Simulation summary

At the harmonic transition-state theory on RPBE//rev-vdW-DF2 level, CHCHCHCHC* → CHCHC* + C2H2* on the Si-terminated ZrSi2(021) surface (c < a < b) shows a log10 of the forward rate constant in s⁻¹ (200 °C) of 2.1, a log10 of the forward rate constant in s⁻¹ (300 °C) of 3.9, a log10 of the forward rate constant in s⁻¹ (400 °C) of 5.1 and a log10 of the backward rate constant in s⁻¹ (300 °C, per site at unit coverages) of 1.3.

At the DFT-HSE06 level, vanadium (V, which isn't a vacancy) on Si's site next to a vacancy of Si in 4H-SiC (P63mc) (4H polytype, charge -1, spin 1, on the hexagonal site of Si and the quasi-cubic site of Si, about Cs symmetry, nucleus: Si with 4 C at 1.84 to 1.90 Å, 1.84 Å from the atom with the most spin, mean of 2 alike) shows a net spin on the atom (in its Voronoi cell) of 0.011 electrons, a net s spin on the atom (in its PAW sphere) of -0.003 electrons, a net p spin on the atom (in its PAW sphere) of -0.005 electrons and a net d spin on the atom (in its PAW sphere) of 0.010 electrons.

At the ωB97M-V/SMD//B3LYP-D4 level, the transition state in the aqueous oxidation of the Si-H bond of Si(GeH3)3-H (a cluster model of SiGe) by H2O2 with HF (3 further explicit waters, etchant at 1 mol/L, its parts already together, one-step oxidation; at this point: Si-O forms, H-O forms, Si-H breaks, O-O breaks and 4 H transfers) shows a Si-H Wiberg bond order (bond to the leaving group) of 0.72, an intrinsic atomic orbital charge on the central Si of 0.43 e, an intrinsic atomic orbital charge on the leaving H of -0.10 e and a Si-O Wiberg bond order (forming bond) of 0.39.

According to optB88-vdW on rev-vdW-DF2 geometries, an ordered monolayer of the phosphonic acid C10H6F17O3P (R-PO(OH)2 → RPO3* + H2, R = 1H,1H,2H,2H-perfluorodecyl) on bare Co(0001) surface (3.17 molecules/nm², 1 per cell) (remark: not checked against measurements; uncertain by about 0.2 μB) has a change in the ferromagnetic slab's spin moment on coating of 0.3 μB per molecule.

According to ωB97X-D3(BJ), gaseous La(OH)(OiPr)2⁻ (doublet, anion of: hydroxodiisopropoxolanthanum) has a La-O distance (center to ligand) of 2.227 Å, a smallest O-La-O angle of 105 degrees and a largest O-La-O angle of 109 degrees.

According to rev-vdW-DF2, the band of the bend of OH bonded to two Hf (the highest in wavenumber of 4 such; one mode per cell) at the reacting site after the step O-H* + MoO2Cl2 → O-MoO2Cl* + HCl on amorphous HfO2 with 6.7 OH per nm² (1.2 nm² cell) (remark: such values missed their lab check in r2SCAN+rVV10; one small patch, and a learned potential made the glass; the product may have lower forms) has a harmonic wavenumber of 900 cm-1.

At the RPBE on rescaled r2SCAN geometries level, the Cl-F pair (both atoms off-center substitutionals on Ru sites) in Ru (P63/mmc) (96-atom supercell, d(Cl–F) = 2.58 Å, site separation 2.71 Å, no common host neighbours, Cl coordinated by 4 Ru, F by 3 Ru) (remark: the same calculation in r2SCAN missed its lab check on indium's pairs in Cu and Ag; may include binding to the vacancies beside the guests) shows a binding energy (positive if they attract) of 1.223 eV.

According to DFT-HSE06, F at the O position adjacent to F at the O position in ZrSiO4 (I41/amd) (charge +1, spin 1/2, about C2 symmetry, nucleus: F with 1 Si at 1.66 Å and 2 Zr at 2.32 to 2.51 Å, part of the defect, 2.32 Å from the atom with the most spin, mean of 2 alike) (remark: this charge is never the stable one) has a net spin on the atom (in its Voronoi cell) of 0.039 electrons and a net p spin on the atom (in its PAW sphere) of 0.003 electrons.

At the RPBE on rescaled r2SCAN geometries level, the P interstitial in CoAl (Pm-3m) (additional low-lying site, P located 1.03 Å from the nearest unrelaxed Co position and adjacent to 3 Co and 2 Al, host Co relaxed away from the lattice sites) (remark: not checked against measurements; run without spin, though r2SCAN would give the crystal moments; the small cell strains the interstitial, raising its energy) shows a relative energy (above r2SCAN's most stable site, which has P next to 4 Co and 4 Al; without zero-point energy) of 0.20 eV.

According to r2SCAN+rVV10, a surface N atom (bonded to 4 Ta, and to C of the adsorbate; 0.3 Å above the adsorbate-free surface's top heavy atom) beside intact adsorbed EtCOOH on bare cubic TaN(100), distorted (coverage 0.65 per nm²) (remark: the thin slab distorts; the surface is metastable, as it has a lower form; at best metastable, as a reacted form is lower) has a shortest bond length N-Ta of 2.20 Å, a longest bond length N-Ta of 2.28 Å and a bond length N-C (to the adsorbate) of 1.48 Å.

According to DFT-r2SCAN, an N-decorated O vacancy near the SiO2/Si(001) interface in model 3 (5.6 angstroms inside the SiO2 (amorphous) from interface 1) (remark: one site in one model; not checked against measurements) has a passivation reaction energy (negative if exothermic) exchanging atoms with N2 molecules (Fermi level at mid-gap of Si) of -1.64 eV and a passivation reaction energy (negative if exothermic) from NH3, releasing 3/2 H2 (Fermi level at mid-gap of Si) of -0.65 eV.

At the harmonic transition-state theory on optB88-vdW//rev-vdW-DF2 level, the reaction IrCp(CO)2* → IrCp(CO)* + CO* on Ir(111) (remark: the same calculation in rev-vdW-DF2 missed its lab check on barriers; an adsorbate's ring lies on the surface, and has nearly left its metal) shows a log10 of the forward rate constant in s⁻¹ (200 °C) of 10.1, a log10 of the forward rate constant in s⁻¹ (300 °C) of 10.7 and a log10 of the forward rate constant in s⁻¹ (400 °C) of 11.1.